DFT results

Ag2Li2SrP2 (R-3m) / DFT (PBEsol) (remark: without LO-TO splitting) / highest Γ-point phonon frequency: 411 cm^-1
AgAlSiS4 (I-4), +0.5% biaxial strain in the (001) plane / DFT (PBEsol) (remark: without LO-TO splitting) / highest Γ-point phonon frequency: 518 cm^-1
15R-silicon carbide, +0.8% uniaxial strain along [11-20] / SevenNet-l3i5 (machine-learned potential) (remark: without LO-TO splitting) / highest Γ-point phonon frequency: 896 cm^-1; vs measured: unstrained SiC (15R, R3m): highest zone-centre phonon = 965 cm⁻¹ (Raman)
HfPd2Cu (I4/mmm) / DFT (r2SCAN) (remark: without LO-TO splitting) / highest Γ-point phonon frequency: 198 cm^-1